r2SCAN, from the Fermi surface run on CuZn3Ga2 (P4/mmm) finished: mean plasma frequency = 10.15 eV
r2SCAN+rVV10, from the Fermi surface run on wilkmanite (Ni3Se4) (C2/m) finished: mean plasma frequency = 3.42 eV
r2SCAN+rVV10, from the Fermi surface run on Er7Ga2Si6 (Immm, No. 71) finished: mean plasma frequency = 3.18 eV
r2SCAN+rVV10, from the Fermi surface run on TiWO4 (Cmmm, No. 65) finished: mean plasma frequency = 2.65 eV